Calculated properties

When the gas-phase reaction Al(Me-amd)3 + H2O → Al(OH)(Me-amd)2 + HMe-amd (Me-amd: N,N'-dimethylacetamidinato) is calculated with transition-state theory on PBE0-D3(BJ) (remark: not checked against measurements; the saddle lies below the separated products; the reactants first form a complex; the barrier from the reactants' complex may be much higher), the common logarithm of the pseudo-unimolecular rate constant in s⁻¹ at 200 °C with the co-reactant at 100 Pa is 3.9, the common logarithm of the pseudo-unimolecular rate constant in s⁻¹ at 300 °C with the co-reactant at 100 Pa is 3.5 and the common logarithm of the pseudo-unimolecular rate constant in s⁻¹ at 400 °C with the co-reactant at 100 Pa is 3.2.
We ran transition-state theory on r2SCAN-D4//PBE0-D3(BJ) on the gas-phase reaction Fe(iPr-amd)3 + H2O → Fe(OH)(iPr-amd)2 + HiPr-amd (iPr-amd: N,N'-diisopropylacetamidinato) (remark: not checked against measurements; a ground state's spin is unsure; the barrier from the reactants' complex may be much higher) and found that its common logarithm of the pseudo-unimolecular rate constant in s⁻¹ at 200 °C with the co-reactant at 100 Pa is 0.1, its common logarithm of the pseudo-unimolecular rate constant in s⁻¹ at 300 °C with the co-reactant at 100 Pa is 0.3 and its common logarithm of the pseudo-unimolecular rate constant in s⁻¹ at 400 °C with the co-reactant at 100 Pa is 0.5.
When the gas-phase reaction Rh(Me-amd)(C2H4)2 + NH3 → Rh(NH2)(C2H4)2 + HMe-amd (Me-amd: N,N'-dimethylacetamidinato) is calculated with transition-state theory on ωB97M-V//PBE0-D3(BJ) (remark: not checked against measurements; the saddle lies below the separated products; the barrier from the reactants' complex may be much higher), the common logarithm of the pseudo-unimolecular rate constant in s⁻¹ at 300 °C with the co-reactant at 100 Pa is -2.9 and the common logarithm of the pseudo-unimolecular rate constant in s⁻¹ at 400 °C with the co-reactant at 100 Pa is -1.1.
We ran transition-state theory on CCSD(T)//PBE0-D3(BJ) on the gas-phase reaction Mg(OtBu)2 + NH3 → Mg(NH2)(OtBu) + tBuOH (remark: not checked against measurements; the saddle lies below the separated products; the reactants first form a complex; the barrier from the reactants' complex may be much higher) and found that its common logarithm of the pseudo-unimolecular rate constant in s⁻¹ at 200 °C with the co-reactant at 100 Pa is 2.4, its common logarithm of the pseudo-unimolecular rate constant in s⁻¹ at 300 °C with the co-reactant at 100 Pa is 3.6 and its common logarithm of the pseudo-unimolecular rate constant in s⁻¹ at 400 °C with the co-reactant at 100 Pa is 4.6.